DFT results

Q: What does PySCF (B3LYP, small basis) give for HF/TFA (200 °C, 3000 Pa) (remark: the pressure is the additive's, beside 1,000 Pa of HF)?
A: The additive-assisted transition-state energy on nitride is -0.44 eV, the proportion of the nitride etch rate attributable to the co-reactant is 0.95, the E(TS) on oxide with the co-reactant is 0.11 eV and the log₁₀ S (selectivity for nitride) is 3.62.